| crystal | space group | case | functional | remark | result |
|---|---|---|---|---|---|
| the gas-phase dissociative ionization e⁻ + Sn(allyl)Cl3 → Sn(allyl)Cl2 + Cl⁺ + 2 e⁻ | - | - | r2SCAN-D4//ωB97X-D3(BJ) | not checked against measurements | 0 K thermochemical threshold energy 16.45 eV |
| a-SiO₂ surface, OH coverage 4.1 nm⁻² | - | reaction O-H* + (O)2Hf(C5H5)(NMe2)* → (O)3Hf(C5H5)* + HNMe2 (later ligand exchange; following O-H* + HfCp(NMe2)3 → O-Hf(C5H5)(NMe2)2* + HNMe2 and then O-H* + O-Hf(C5H5)(NMe2)2* → (O)2Hf(C5H5)(NMe2)* + HNMe2; the grafted Hf is bonded to two O of the surface), 1.45 nm² surface cell | HSE06-D3(BJ)//r2SCAN+rVV10 | r2SCAN+rVV10 missed its lab check on barriers; a lower path may exist; may be largely strain; one patch of a glass that a learned potential made | forward activation energy 2.74 eV; ΔE‡_rev (adsorbed products) 3.67 eV |
| InGaZnO₄ in a low-density amorphous state at 5.53 g/cm³ | - | O atom (bonded to 3 In and 1 Ga; 3.65 Å from the defect) at an O vacancy (charge 0; the missing O was bonded to 3 In and 1 Ga; nearest metals In at 1.5 Å, Ga at 1.8 Å, In at 2.6 Å, In at 2.7 Å and Ga at 3.2 Å) | DFT-r2SCAN | not checked against measurements; a learned potential made the glass; includes a lasting rearrangement of the glass; with the core hole its sign may differ | initial-state O 1s core-level binding energy shift relative to the O average in the defect-free film -0.08 eV; initial-state contribution to the O 1s binding energy shift, referenced to the same atom with no defect present 0.01 eV |
| amorphous In-Ga-Zn oxide (In:Ga:Zn = 2:3:1) | - | O atom (neighbours Ga at 1.89 Å (which has 5 O), Ga at 1.89 Å (5 O), In at 2.21 Å (6 O); 2.42 Å from the defect) at interstitial H (charge -1; as H on metal; nearest metals Zn at 1.6 Å, Ga at 1.9 Å, Zn at 2.3 Å, Ga at 2.8 Å and Ga at 3.0 Å) | LAK ΔSCF on r2SCAN geometries | not checked against measurements; a learned potential made the glass; usually not the lowest form at this charge; without the cell's charged background, about 0.2 eV higher per unit of positive charge | O 1s binding energy relative to the average for oxygen in the defect-free film -0.64 eV |
| Al(CH₃)₂/RuAl(100) (Al-terminated) | - | - | rev-vdW-DF2 | - | minimum adsorbate–surface Al–Ru distance 2.48 Å; shortest Al-Al bond length at the adsorbate/surface interface 2.60 Å; minimum adsorbate–surface C–Al distance 2.37 Å; longest Al–C bond in the adsorbed species 2.09 Å; longest C–H bond in the adsorbed species 1.11 Å |
| amorphous ternary oxide containing indium and gallium in a mole ratio of 3 to 1 | - | O atom (bonded to 3 In; 3.86 Å from the defect) at interstitial H (charge -1; as a hydroxyl; nearest metals In at 2.7 Å, In at 2.7 Å, In at 2.7 Å, Ga at 2.8 Å and In at 3.2 Å) | DFT-r2SCAN | not checked against measurements; a learned potential made the glass; metals trap two of the electrons, and in HSE06 such forms are almost never as stable as charge +1; includes a lasting rearrangement of the glass; without the cell's charged background, about 0.2 eV higher per unit of positive charge; with the core hole its sign may differ | initial-state O 1s core-level binding energy shift relative to the O average in the defect-free film -0.17 eV; initial-state contribution to the O 1s binding energy shift, referenced to the same atom with no defect present 0.06 eV |
| clean α-Al₂O₃(0001) slab | - | Si atom (in Cl5Si2; bonded to 3 Cl and Si) of reacted Si2Cl6 (split into Cl5Si2 (on Al and O) and Cl (on Al)), coverage 0.73 × 10¹⁴ cm⁻² | r2SCAN+rVV10 | other products may be lower | Si-Cl bond length (min) 2.03 Å; longest Si-Cl bond distance 2.20 Å; Si-Si bond distance 2.50 Å; height along the surface normal, measured from the adsorbate-free slab's topmost heavy atom 2.8 Å |
| zincblende carborundum | - | arsenic dopant on a carbon site, [defect] = 1×10²⁰ cm⁻³, q = +1, ignoring scattering from mobile carriers | HSE06 (partly with r2SCAN force constants) + T-matrix and Boltzmann transport | the same calculation in r2SCAN missed its lab check on dopants that give free carriers; the defect's scattering is probably a little low | average defect scattering rate of 2 THz phonons from the force-constant difference alone 0.040 ns⁻¹; average defect scattering rate of 3 THz phonons from the force-constant difference alone 0.23 ns⁻¹; average defect scattering rate of 4 THz phonons from the force-constant difference alone 0.93 ns⁻¹; average defect scattering rate of 6 THz phonons from the force-constant difference alone 8.1 ns⁻¹; average defect scattering rate of 8 THz phonons from the force-constant difference alone 82 ns⁻¹; average defect scattering rate of 12 THz phonons from the force-constant difference alone 61 ns⁻¹ |
| H-covered Si(001)-2×1 | - | reaction Si2H6(g) + H* → Si2H5* + H2(g) (exchange with a surface group; the molecule's Si atom gives one of its own H atoms to the leaving group, and takes the surface's) at a surface Ge atom next to Si, 2.36 nm² cell | r2SCAN+rVV10 | - | ΔZPE‡ (transition state minus adsorbed state) -0.12 eV; ZPE correction to the transition state energy, referenced to the separated reactants -0.08 eV; ZPE shift of the initial-state adsorption energy (before reaction) 0.04 eV; ΔE_ZPE of the overall reaction, from separated reactants to separated products -0.10 eV |
| h-BN | P63/mmc | C on B's site, in the growth that favours it most, with chemical potentials relative to the elements of 0 eV for C and -1.77 eV for B | r2SCAN+rVV10 with HSE06 band edges | not checked against measurements | formation energy at the VBM for charge state +1 -0.81 eV; formation energy at the VBM for charge state 0 2.66 eV; formation energy at the VBM for charge state -1 7.96 eV; ΔHf (EF = E_VBM + Eg/2) 1.95 eV |
| monoclinic ZrO₂(1̄11), hydroxylated (4.5 bridging OH per nm²) | - | reaction O-H* + HfCl4 → O-HfCl3* + HCl at a full inhibitor layer of trimethoxy(propyl)silane (bound by Si(nPr)(OMe)3 + H* → SiC5H13O2* + CH4O; 2.3 per nm²), less one molecule per cell,, 1.33 nm² periodic slab, gas held at 10 Pa | transition-state theory on rev-vdW-DF2//r2SCAN+rVV10 | not checked against measurements; no saddle was found; the products lie above the transition state; with estimated vibrations | log10(r_net / s⁻¹) per site at 150 °C, competing reactions neglected 4.0; log10(r_net / s⁻¹) per site at 250 °C, competing reactions neglected 4.1; log10(r_net / s⁻¹) per site at 350 °C, competing reactions neglected 4.1 |
| TiBr₂* → TiBr* + Br* on the Si-terminated C54-TiSi₂(111) surface | - | - | harmonic transition-state theory on r2SCAN+rVV10//rev-vdW-DF2 | the same calculation in rev-vdW-DF2 missed its lab check on barriers | log10(k1/s⁻¹), forward step, T = 200 °C 8.2; log10(k1/s⁻¹), forward step, T = 300 °C 8.9; log10(k1/s⁻¹), forward step, T = 400 °C 9.4; lg(k_rev/s⁻¹) at 300 °C, site-normalised, unit coverages 10.5 |